Simulation summary

4H-SiC, pair made of antisite C on the Si sublattice and a F-for-C substitution, at the h site of Si and the k site of C, spin moment 0 μB in charge state +1 and 1 μB in charge state 0 | DD-r2SCAN (remark: may be a broken-symmetry spin state) | mass-weighted displacement ΔQ between charge states +1 and 0: 4.86 amu^½ Å | largest single-atom relaxation between charge states +1 and 0: 0.79 Å